We ran DFT-LDA on H4 Li2 Mg1 in I4/mmm and found that its calculated energy band gap is 2.1 eV.
When Ti3FeIrGa3 in P-6 is calculated with AM05, the calculated energy band gap is 0.0 eV.